Computed values

Compound & System & Theory & Remark & per-cell infrared absorption intensity for light polarized normal to the surface [km/mol] \\
\hline
bare Ru(0001) & band of the C-H stretch of CH3 bonded to N (the 2nd highest in wavenumber of 5 such; 4 modes per cell) at the reacting site after the step Hf(NMe2)4 → Hf(NMe2)3* + NMe2*, 1.0 nm² cell & rev-vdW-DF2 & not checked against measurements; the product may have lower forms & 95 \\